| crystal | symmetry | theory | remark | result |
|---|---|---|---|---|
| HfRh3Al2 | P4/mmm, #123 | r2SCAN | - | imaginary part of the interband dielectric function at 0.5 eV 22; imaginary part of the interband dielectric function at 0.75 eV 21; imaginary part of the interband dielectric function at 1 eV 22; imaginary part of the interband dielectric function at 1.25 eV 22; imaginary part of the interband dielectric function at 1.5 eV 23; imaginary part of the interband dielectric function at 2 eV 20 |
| Rb2Li2NpTe4 | C2/m, #12 | r²SCAN+rVV10 | - | mean atoms-in-molecules (AIM) basin volume for Rb 30.0 Å^3; mean atoms-in-molecules (AIM) basin volume for Li 3.9 Å^3; mean atoms-in-molecules (AIM) basin volume for Np 22.5 Å^3; mean atoms-in-molecules (AIM) basin volume for Te 52.1 Å^3 |
| Ca3Ga3NbSi2O14 | P321 | GW (G0W0@r²SCAN) | - | calculated direct band gap 6.27 eV; Z(VBM) 0.77; Z_CBM 0.81; calculated band gap in the presence of spin-orbit coupling 6.21 eV; calculated SOC-corrected minimum direct gap 6.27 eV |
| C30H24N4O2 | P1, #1 | r²SCAN + SOC | - | spin-orbit-induced spin splitting in the valence band 0.00 meV; conduction-band spin splitting Δc 0.00 meV |
| K4OIBr | I4mm, #107 | HSE06 | - | calculated direct band gap 2.37 eV; calculated band gap in the presence of spin-orbit coupling 2.36 eV; calculated SOC-corrected minimum direct gap 2.36 eV |
| SrZn2F7 | Cmmm, #65 | r2SCAN | - | site-projected magnetic moment of Zn 0.15 Bohr magnetons |
| Ca2Au2Zn3 | C2/m, #12 | r2SCAN | - | plasma frequency ωp 4.95 eV; square root of the mean-square Fermi velocity 6.72 ×10⁵ m/s; ρ0 × λ 14.9 ×10⁻¹⁶ Ω m²; minimum plasma frequency 3.33 eV; maximum plasma energy ħω_p 5.71 eV; product of resistivity and electron mean free path along the most favourable axis 11.6 ×10⁻¹⁶ Ω m² |
| NiZr2S4 | Cm, #8 | r²SCAN shifted to the HSE06 gap | - | n(589 nm) at 11° from the a axis 3.36; refractive index for 589 nm light polarised parallel to the b-axis 3.78; refractive index (589 nm, 17° from c) 3.89 |
| Sr5CaZn4 | P4/mmm, #123 | r2SCAN | - | resistivity–mean free path product along the worst axis 28.7 ×10⁻¹⁶ Ω m² |
| CaPtGaSn | Cmc2_1, #36 | r2SCAN | - | PDOS(EF) of calcium 3d orbitals per eV per atom of Ca 0.24; PDOS(EF) of platinum 5d orbitals per eV per atom of Pt 0.15; PDOS(EF) of gallium 4s orbitals per eV per atom of Ga 0.065; PDOS(EF) of gallium 4p orbitals per eV per atom of Ga 0.23; PDOS(EF) of tin 5s orbitals per eV per atom of Sn 0.032; PDOS(EF) of tin 5p orbitals per eV per atom of Sn 0.25 |
| C16H15N3O2 | Cc, #9 | r²SCAN+rVV10 shifted to the HSE06 gap | - | direct absorption onset at α = 1 μm⁻¹ 3.69 eV; calculated optical absorption onset relative to Eg 0.15 eV; direct absorption onset at α = 10 μm⁻¹ 3.95 eV; linear absorption coefficient (direct transitions, 589 nm) 0.00 per μm; ideal solar cell efficiency for a 0.5 μm thick absorber with direct absorption only 0.7 % |
| GaZrF5 | C2/c | r2SCAN | - | electron effective mass for density of states calculations 13 m_0; effective DOS Nc (T = 300 K) 1.2e+21 cm^-3; splitting between the lowest and second-lowest conduction bands 0.04 eV; mh* 1.9 m_0; DOS effective mass m*_DOS (holes) 2.4 m_0; effective density of states for holes at room temperature 9.2e+19 cm^-3 |
| CaNp(PO4)2 | C2 | r²SCAN+U | - | number of 6d electrons per neptunium atom in filled states 1.3; occupied Np 6d band center relative to the valence band maximum -4.36 eV; number of 5f electrons per neptunium atom in filled states 3.6; occupied Np 5f band center relative to the valence band maximum -0.82 eV; number of 3p electrons per phosphorus atom in filled states 1.0; occupied P 3p band center relative to the valence band maximum -5.27 eV |
| MgSiO3 (magnesium metasilicate) | Pna2_1, #33 | r2SCAN | - | conduction-band effective mass along a 0.42 m_0; electron mass parallel to the b-axis 0.45 m_0; conduction-band effective mass along c 0.47 m_0 |
| VAl | Cmmm, #65 | r2SCAN | - | V–Al nearest-neighbor distance 2.67 Å |
| FeMoO4Cl | P4/nmm, #129 | r²SCAN + SOC | - | magnetocrystalline anisotropy constant -0.95 MJ/m³; E_MCA -0.70 meV per magnetic atom |
| SrGd2O4 | Fd-3m, #227 | HSE06 | - | calculated direct band gap 5.14 eV |
| CuZnRuO4 | Imma, #74 | r2SCAN | - | shear modulus μ 51.9 GPa; Young's modulus of elasticity 141 GPa; Poisson's ratio 0.36; calculated density 6.39 g cm⁻³; inverse volume compressibility 168 GPa; universal anisotropy index (5G_V/GR + KV/KR − 6) 0.53 |
| C14H11FN2O3 | Cc, #9 | r²SCAN + SOC | - | spin-orbit-induced spin splitting in the valence band 0.00 meV; conduction-band spin splitting Δc 0.00 meV |
| Rb3PaV2Te6 | C2/m, #12 | r²SCAN+rVV10 | - | cell volume per atom 33.1 Å³ per atom |
| Cu2ZnNiTe4 | I-42m, #121 | r²SCAN+rVV10 | metallic, and in good metals electrons carry most of the heat | B/G 5.39; compressional wave velocity 3.38 km s⁻¹; transverse wave speed cT 1.30 km s⁻¹; average elastic wave velocity vm 1.48 km s⁻¹; T_Debye 151 K; lower limit of lattice thermal conductivity 0.39 W/(m·K) |
| Ni8GaAs2 | C2/m, #12 | r2SCAN | - | L* 80; a* 0.00; CIELAB yellow-blue coordinate b* 7; C* 7 |
| Ti2CoPt9 | P4/mmm, #123 | r2SCAN | - | PDOS(EF) of titanium 3d orbitals per eV per atom of Ti 0.27; PDOS(EF) of cobalt 3d orbitals per eV per atom of Co 0.27; PDOS(EF) of platinum 5d orbitals per eV per atom of Pt 0.62 |
| Mn2Co2NiRhAl2 | P-4m2, #115 | r2SCAN | - | resistivity–mean free path product along the worst axis 18.5 ×10⁻¹⁶ Ω m²; transport spin polarization 86 % |